Relaxed structures from a DFT study of these cases:
- bis(cyclopentadienyl)cobalt adsorbed on a full inhibitor layer of (dimethylamino)trimethylsilane (bound by SiMe3(NMe2) → SiC5H14N* + ½ H2; 1.9 per nm²) on bare Ru(0001)
- the reaction CoCp2 → C10H9Co* + H* (by C-H scission; CoCp2 = bis(cyclopentadienyl)cobalt) at a full inhibitor layer of (dimethylamino)trimethylsilane (bound by SiMe3(NMe2) → SiC5H14N* + ½ H2; 1.9 per nm²) on bare Ru(0001)
- the reaction [C5H14NSi]* + CoCp2 → C5H5* + [C5H14NSi]Co(C5H5)* (CoCp2 = bis(cyclopentadienyl)cobalt) at a full inhibitor layer of (dimethylamino)trimethylsilane (bound by SiMe3(NMe2) → SiC5H14N* + ½ H2; 1.9 per nm²) on bare Ru(0001)
- bis(cyclopentadienyl)cobalt adsorbed on a full inhibitor layer of (dimethylamino)trimethylsilane (bound by SiMe3(NMe2) → SiC5H14N* + ½ H2; 1.9 per nm²), less one molecule per cell, on bare Ru(0001)
- the reaction CoCp2 → C10H9Co* + H* (by C-H scission; CoCp2 = bis(cyclopentadienyl)cobalt) at a full inhibitor layer of (dimethylamino)trimethylsilane (bound by SiMe3(NMe2) → SiC5H14N* + ½ H2; 1.9 per nm²), less one molecule per cell, on bare Ru(0001)

They can include metastable forms and reference structures, such as a clean host or a free molecule. Learned potentials proposed many of the starting structures, and made any amorphous part.

A slab (C20CoH38N2Ru100Si2, net moment 0.9 μB), relaxed in r2SCAN+rVV10 with the first 50 atoms held:
163
Lattice="13.485 0 0 -6.7425 11.6784 0 0 0 25" pbc="T T F"
Ru 0 1.557 6
Ru 2.697 1.557 6
Ru 5.394 1.557 6
Ru 8.091 1.557 6
Ru 10.788 1.557 6
Ru -1.349 3.893 6
Ru 1.348 3.893 6
Ru 4.045 3.893 6
Ru 6.742 3.893 6
Ru 9.439 3.893 6
Ru -2.697 6.229 6
Ru 0 6.229 6
Ru 2.697 6.229 6
Ru 5.394 6.229 6
Ru 8.091 6.229 6
Ru -4.046 8.564 6
Ru -1.349 8.564 6
Ru 1.348 8.564 6
Ru 4.045 8.564 6
Ru 6.742 8.564 6
Ru -5.394 10.9 6
Ru -2.697 10.9 6
Ru 0 10.9 6
Ru 2.697 10.9 6
Ru 5.394 10.9 6
Ru 1.348 0.779 8.126
Ru 4.045 0.779 8.126
Ru 6.742 0.779 8.126
Ru 9.439 0.779 8.126
Ru 12.136 0.779 8.126
Ru 0 3.114 8.126
Ru 2.697 3.114 8.126
Ru 5.394 3.114 8.126
Ru 8.091 3.114 8.126
Ru 10.788 3.114 8.126
Ru -1.349 5.45 8.126
Ru 1.348 5.45 8.126
Ru 4.045 5.45 8.126
Ru 6.742 5.45 8.126
Ru 9.439 5.45 8.126
Ru -2.697 7.786 8.126
Ru 0 7.786 8.126
Ru 2.697 7.786 8.126
Ru 5.394 7.786 8.126
Ru 8.091 7.786 8.126
Ru -4.046 10.121 8.126
Ru -1.349 10.121 8.126
Ru 1.348 10.121 8.126
Ru 4.045 10.121 8.126
Ru 6.742 10.121 8.126
Ru 2.692 1.562 10.239
Ru 5.395 1.57 10.245
Ru 10.777 1.559 10.25
Ru 4.043 3.892 10.25
Ru 6.739 3.888 10.243
Ru -2.688 6.233 10.227
Ru 5.384 6.23 10.249
Ru 8.103 6.228 10.243
Ru -4.05 8.564 10.249
Ru -1.347 8.563 10.235
Ru -2.696 10.887 10.246
Ru 5.388 10.892 10.246
Ru 0.009 1.564 10.253
Ru 8.096 1.556 10.255
Ru -1.345 3.882 10.251
Ru 1.346 3.885 10.259
Ru 9.442 3.905 10.262
Ru -0.001 6.225 10.253
Ru 2.692 6.224 10.259
Ru 1.346 8.57 10.253
Ru 4.043 8.569 10.251
Ru 6.74 8.557 10.254
Ru -5.386 10.91 10.257
Ru 0.005 10.888 10.253
Ru 2.689 10.893 10.261
Ru 1.305 0.757 12.339
Ru 4.039 0.767 12.297
Ru 6.717 0.784 12.292
Ru 9.454 0.778 12.288
Ru 12.122 0.751 12.299
Ru 2.721 3.12 12.293
Ru 5.339 3.132 12.289
Ru 8.097 3.094 12.337
Ru 10.793 3.099 12.286
Ru 4.02 5.446 12.299
Ru -1.368 5.455 12.299
Ru 1.36 5.457 12.295
Ru 6.709 5.455 12.305
Ru -2.73 7.793 12.319
Ru -0.001 7.768 12.303
Ru 2.711 7.763 12.292
Ru 5.36 7.798 12.292
Ru 8.115 7.824 12.288
Ru -4.041 10.082 12.302
Ru 4.043 10.093 12.292
Ru 6.762 10.101 12.322
Ru -1.353 10.172 12.342
Ru 0.008 3.136 12.403
Ru 9.413 5.451 12.375
Ru 1.365 10.087 12.408
H -1.349 6.977 13.366
C 0.074 0.22 14.046
C 8.321 4.876 14.026
C -1.165 11.554 14.037
H 6.35 0.743 14.15
H 12.424 0.434 14.167
H 4.657 0.342 14.456
H 6.912 6.621 14.523
H 6.901 10.873 14.476
C 7.095 5.551 14.557
H 9.162 2.889 14.735
N -0.019 3.083 14.73
C 8.311 3.555 14.686
H -1.844 4.15 14.743
N 1.29 10.046 14.754
H 8.772 0.354 14.895
H 3.068 2.114 14.923
H 11.464 2.392 14.872
H 0.314 5.155 14.937
H 1.019 7.947 14.933
H 2.706 8.485 14.912
H 3.268 10.769 14.852
H 1.788 4.177 14.955
H -1.417 8.156 15.062
C -1.414 3.246 15.19
C 2.281 11.027 15.25
Si 0.654 1.487 15.285
C 0.752 4.215 15.292
C 1.701 8.725 15.281
Si -0.4 10.44 15.318
C 6.471 4.7 15.527
C 7.223 3.502 15.624
C 2.469 1.622 15.693
H 2.853 0.602 15.806
C -1.38 8.94 15.816
H -2.472 5.973 15.924
H -2.409 9.278 15.974
H 5.584 4.941 16.096
Co 8.353 5.113 16.134
H -4.391 7.815 16.094
H 6.998 2.678 16.285
H -1.457 3.332 16.283
H 2.329 11.027 16.347
H 0.718 4.207 16.393
H 1.724 8.73 16.382
H 2.605 2.141 16.647
C -3.301 5.936 16.615
C 9.162 6.933 16.715
H 7.074 0.657 16.823
H 12.26 0.86 16.843
H -1.016 8.526 16.761
C -0.158 1.072 16.935
C -0.235 11.409 16.927
H 0.321 0.172 17.334
H -1.239 11.669 17.274
C 9.88 4.895 17.531
H -0.028 1.862 17.68
H 10.445 3.991 17.693
C 8.219 6.506 17.678
H 0.237 10.815 17.714
H 7.309 7.017 17.951
C 8.639 5.223 18.154
H 8.114 4.614 18.875

A slab (C10H28N2Ru100Si2), relaxed in r2SCAN+rVV10 with the first 50 atoms held:
142
Lattice="13.485 0 0 -6.7425 11.6784 0 0 0 25" pbc="T T F"
Ru 0 1.557 6
Ru 2.697 1.557 6
Ru 5.394 1.557 6
Ru 8.091 1.557 6
Ru 10.788 1.557 6
Ru -1.349 3.893 6
Ru 1.348 3.893 6
Ru 4.045 3.893 6
Ru 6.742 3.893 6
Ru 9.439 3.893 6
Ru -2.697 6.229 6
Ru 0 6.229 6
Ru 2.697 6.229 6
Ru 5.394 6.229 6
Ru 8.091 6.229 6
Ru -4.046 8.564 6
Ru -1.349 8.564 6
Ru 1.348 8.564 6
Ru 4.045 8.564 6
Ru 6.742 8.564 6
Ru -5.394 10.9 6
Ru -2.697 10.9 6
Ru 0 10.9 6
Ru 2.697 10.9 6
Ru 5.394 10.9 6
Ru 1.348 0.779 8.126
Ru 4.045 0.779 8.126
Ru 6.742 0.779 8.126
Ru 9.439 0.779 8.126
Ru 12.136 0.779 8.126
Ru 0 3.114 8.126
Ru 2.697 3.114 8.126
Ru 5.394 3.114 8.126
Ru 8.091 3.114 8.126
Ru 10.788 3.114 8.126
Ru -1.349 5.45 8.126
Ru 1.348 5.45 8.126
Ru 4.045 5.45 8.126
Ru 6.742 5.45 8.126
Ru 9.439 5.45 8.126
Ru -2.697 7.786 8.126
Ru 0 7.786 8.126
Ru 2.697 7.786 8.126
Ru 5.394 7.786 8.126
Ru 8.091 7.786 8.126
Ru -4.046 10.121 8.126
Ru -1.349 10.121 8.126
Ru 1.348 10.121 8.126
Ru 4.045 10.121 8.126
Ru 6.742 10.121 8.126
Ru 2.694 1.565 10.239
Ru 5.395 1.568 10.245
Ru 8.095 1.559 10.245
Ru 6.741 3.893 10.247
Ru -0.003 6.227 10.249
Ru -1.346 8.56 10.227
Ru 4.046 8.566 10.249
Ru -2.698 10.887 10.249
Ru 0.008 10.888 10.248
Ru 5.385 10.891 10.246
Ru 0.006 1.568 10.253
Ru 10.776 1.561 10.252
Ru -1.34 3.888 10.258
Ru 1.348 3.887 10.264
Ru 4.045 3.894 10.257
Ru 9.437 3.898 10.261
Ru -2.7 6.226 10.253
Ru 2.696 6.228 10.257
Ru 5.394 6.231 10.251
Ru 8.092 6.23 10.252
Ru -4.049 8.565 10.25
Ru 1.341 8.571 10.26
Ru 6.741 8.558 10.26
Ru -5.386 10.909 10.257
Ru 2.688 10.896 10.257
Ru 12.125 0.749 12.294
Ru 1.299 0.761 12.337
Ru 4.041 0.767 12.3
Ru 6.719 0.798 12.298
Ru 9.44 0.803 12.294
Ru 2.722 3.121 12.296
Ru 8.099 3.126 12.304
Ru 10.749 3.125 12.297
Ru 5.383 3.154 12.3
Ru 4.047 5.449 12.306
Ru 6.743 5.442 12.305
Ru -1.362 5.481 12.291
Ru 1.355 5.469 12.295
Ru 9.439 5.457 12.305
Ru -2.704 7.785 12.3
Ru -0.02 7.761 12.289
Ru 2.712 7.767 12.295
Ru 5.388 7.777 12.308
Ru 8.099 7.782 12.304
Ru -4.045 10.08 12.302
Ru 4.042 10.093 12.288
Ru 6.759 10.109 12.319
Ru -1.355 10.167 12.33
Ru 0.008 3.146 12.406
Ru 1.373 10.094 12.411
C 0.051 0.234 14.04
C -1.178 11.52 14.023
H 12.398 0.451 14.158
H 6.339 0.697 14.168
H 4.645 0.295 14.458
H 6.872 10.889 14.478
N -0.014 3.115 14.723
N 1.313 10.092 14.731
H 11.415 2.564 14.823
H -1.757 4.307 14.806
H -1.13 7.965 14.845
H 3.216 10.992 14.849
H 8.612 0.465 14.875
H 3.047 2.065 14.926
H 0.419 5.171 14.913
H 1.242 7.977 14.926
H 2.867 8.677 14.938
H 1.846 4.123 14.956
C -1.4 3.348 15.194
C 2.204 11.164 15.232
Si 0.618 1.501 15.29
C 0.81 4.214 15.281
C 1.836 8.82 15.28
Si -0.414 10.347 15.266
C -1.269 8.729 15.615
C 2.435 1.588 15.695
H -2.346 8.918 15.669
H 2.792 0.559 15.804
H -1.449 3.372 16.289
H 2.239 11.171 16.329
H 0.766 4.22 16.38
H 1.833 8.835 16.38
H 2.593 2.102 16.648
H -0.945 8.328 16.581
H 6.757 0.586 16.839
H 12.189 0.919 16.817
C -0.223 1.094 16.921
C -0.376 11.248 16.916
H 0.223 0.175 17.313
H -1.403 11.319 17.285
H -0.076 1.871 17.676
H 0.203 10.712 17.674
